First-principles data

MgLaNiAl, film, in (110) orientation,, ~8 Å thick, indexed on the ordered crystal's axes, outermost Al replaced by Ga; DFT-PBEsol; workfunction: 4.00 eV